* MoPt₂ [No. 71], -2% strain applied along the [010] axis: OFR2 DOS near E_F (about ±0.2 eV) 0.614 states/eV per atom, average electron speed at the Fermi level 5.204 10⁵ m/s, E_strain 5.056 meV atom⁻¹, σ (uniaxial, tension positive) -5.281 GPa
* LaInSe₃ [No. 62]: DFT (PBEsol) atomic volume 25.8 Å^3/atom